We ran DFT-r2SCAN on LiCa2RuO6 (space group I4/m) and found that its volume per atom is 11.0 Å^3/atom.
When Ga6NP4As (space group P3m1) (at 2.5 GPa) is calculated with PET-MAD-S 1.6 (machine-learned potential), the volume per atom is 18.6 Å^3/atom.